DFT results

formula, symmetry, case, theory, result
Pd₇Be, R32, "wavelength: 633, thickness: 10", r2SCAN, yellowness b* 2; chroma C* 2; share of sunlight that a flat surface absorbs 33 %; transmittance of daylight through a film 10 nm thick 20 %; width of the hyperbolic range of photon energy 0.00 eV; contrast of the reflectance between polarisations at 633 nm 1 points
Li₂Hg₂Al, I4mm, "wavelength: 350, thickness: 10", PBEsol, yellowness b* 1; chroma C* 2; share of sunlight that a flat surface absorbs 18 %; transmittance of daylight through a film 10 nm thick 18 %; width of the hyperbolic range of photon energy 0.00 eV; contrast of the reflectance between polarisations at 350 nm 7 points
Pt4Al5Si3, P-43m, "wavelength: 532, thickness: 10", PBEsol, yellowness b* 19; chroma C* 35; share of sunlight that a flat surface absorbs 30 %; transmittance of daylight through a film 10 nm thick 67 %; width of the hyperbolic range of photon energy 0.00 eV; contrast of the reflectance between polarisations at 532 nm 0 points
Na₂SbBr₄, I4/mmm, "wavelength: 633, thickness: 10", PBE, yellowness b* 51; chroma C* 57; share of sunlight that a flat surface absorbs 48 %; transmittance of daylight through a film 10 nm thick 97 %; width of the hyperbolic range of photon energy 1.96 eV; contrast of the reflectance between polarisations at 633 nm 71 points
BaHg2Tl6, P-31m, "wavelength: 633, thickness: 10", r2SCAN, yellowness b* 1; chroma C* 2; share of sunlight that a flat surface absorbs 23 %; transmittance of daylight through a film 10 nm thick 26 %; width of the hyperbolic range of photon energy 0.00 eV; contrast of the reflectance between polarisations at 633 nm 2 points
CaTi₂Al₁₄Si₆, Fd-3m, "wavelength: 555, thickness: 10", PBEsol, yellowness b* 2; chroma C* 3; share of sunlight that a flat surface absorbs 20 %; transmittance of daylight through a film 10 nm thick 13 %; width of the hyperbolic range of photon energy 0.00 eV; contrast of the reflectance between polarisations at 555 nm 0 points
HfZrBI₂, P3m1, "wavelength: 633, thickness: 10", r2SCAN, yellowness b* -4; chroma C* 13; share of sunlight that a flat surface absorbs 65 %; share of daylight that a film 10 nm thick passes 70 %; width of the hyperbolic range of photon energy 0.61 eV
Mg₂PdGa, P6₃/mmc, "wavelength: 633, thickness: 10", PBEsol, yellowness b* 4; chroma C* 7; share of sunlight that a flat surface absorbs 35 %; transmittance of daylight through a film 10 nm thick 26 %; width of the hyperbolic range of photon energy 0.42 eV; contrast of the reflectance between polarisations at 633 nm 6 points